Crystal	Space group	Functional	Volume [Å³ per atom]
BaZnSe2	P42/m	r2SCAN	35.8
W2MoVO8	Cmm2	PBEsol	10.6
PbGe3STe2Se	Cm	PET-OMat-S (machine-learned potential)	27.4
Al3PAs2	C2/m	r2SCAN	17.5